crystal & symmetry & case & method & remark & result \\
\hline
an adlayer of atomic O on Al-terminated Ni2Al3(10-11) & - & 1.21 nm² cell & RPBE//rev-vdW-DF2 & not checked against measurements; the surface itself rearranges; lies above a mixture of thinner and denser layers in rev-vdW-DF2; may be far too high, as forms that rebuild the surface were set aside & mean energy of formation per adsorbate from O$_2$(g) at 14.1 per nm² -3.83 eV \\
α-quartz silicon(IV) oxide & P3$_2$21, #154 & Hf-N pair (Hf$_{Si}$–N$_{O}$), charge +1, spin 1, about C1 symmetry, nucleus: Si with 3 O at 1.59 to 1.60 Å and 1 N at 1.81 Å, 1.81 Å from the atom with the most spin & r2SCAN on HSE06 geometries & - & site spin magnetisation (Voronoi-cell integration) 0.003 electrons \\
HCOOH adsorbed on Ru(0001) precovered with 4.9 C2H5 per nm² & - & 1.02 nm² cell & rev-vdW-DF2 & the layer has a lower arrangement that the search missed; the search may have missed a lower arrangement of the layer & closest O(ads)–Ru(surf) contact 2.22 Å; largest O-C bond length inside the adsorbate 1.31 Å; C–H bond length in the adsorbate 1.10 Å; O–H bond length in the adsorbate 1.05 Å \\
(0001) face of wurtzite-structure ZnO after hydroxylation, carrying 5.6 OH bridges per nm² & - & surface Zn atom (bonded to 4 O; 1.3 Å below the adsorbate-free surface's top heavy atom) beside the adsorbed product of the step OH* + N2H4 → NHNH2* + H2O, adsorbed at a surface density of 0.92 × 10¹⁴ per cm² & r2SCAN ΔSCF on r2SCAN+rVV10 geometries & the slab has an unscreened polarization field; the slab's own field lowers the top's lines by roughly 0.2 eV against the substrate's; its calibration, in a metal, may not carry over; the product may have lower forms & Zn 2p3/2 binding energy (referenced to the vacuum level of the adsorbate-free surface, calibrated to one measured line) 1024.77 eV \\
amorphous In-Zn oxide (In:Zn = 1:3) & - & O atom (bonded to 3 Zn; to 4 Zn without the defect; 3.81 Å from the defect) at an O vacancy holding one H (charge +1; as H on metal; the missing O was bonded to 1 In and 3 Zn; nearest metals Zn at 2.0 Å, Zn at 2.1 Å, In at 2.4 Å, Zn at 2.8 Å and Zn at 3.4 Å) & r²SCAN & not checked against measurements; a learned potential made the glass; without the cell's charged background, about 0.2 eV higher per unit of positive charge; with the core hole its sign may differ & O 1s binding energy shift in the initial-state approximation, relative to the O mean in the pristine film -0.05 eV; initial-state contribution to the O 1s binding energy shift, referenced to the same atom with no defect present -0.33 eV \\
H$_2$ adsorbed on the Al/Ru-terminated RuAl(110) surface & - & - & detailed balance with unit sticking on r2SCAN+rVV10//rev-vdW-DF2 & the same calculation in rev-vdW-DF2 missed its lab check on binding energies; the slab's lower magnetic state isn't used & log10 of the thermal desorption rate constant k$_{des}$ in s⁻¹ at 200 °C 4.7; log10 of the thermal desorption rate constant k$_{des}$ in s⁻¹ at 300 °C 6.4; log10 of the thermal desorption rate constant k$_{des}$ in s⁻¹ at 400 °C 7.5 \\
a-Al$_2$O$_3$/a-InGaZn$_4$O$_7$ stack & - & Zn atom (bonded to 4 O at 1.94 to 2.14 Å; 2.8 Å from the defect's centre; 0.4 Å into the amorphous InGaZn4O7 from the interface) at an O vacancy with added F (charge +1; 1.0 Å into the amorphous InGaZn4O7 from the interface) in a stack & PBEsol ΔSCF on HSE06 geometries & atoms' shifts narrowly missed their lab check; one small model of the interface; includes a wider rearrangement of the stack & Zn 2p BE shift vs. the same atom without the defect 0.73 eV; initial-state Zn 2p binding energy shift relative to the same atom in the defect-free structure 0.73 eV; final-state term of ΔE$_B$(Zn 2p) relative to the same atom in the defect-free model 0.00 eV \\
diamond cubic Si & Fd-3m & Ga on Si's site next to interstitial Co, charge 0, spin 1, about C3v symmetry, nucleus: Si with 4 Si at 2.34 to 2.39 Å and 1 Co at 2.45 Å, 2.45 Å from the atom with the most spin, mean of 3 alike & DD-PBE0 on HSE06 geometries & the isotropic part lacks core polarization & ²⁹Si Fermi contact term -4.43 MHz; anisotropic HF interaction constant b for ²⁹Si (defined by A∥ = a + 2b) 1.09 MHz \\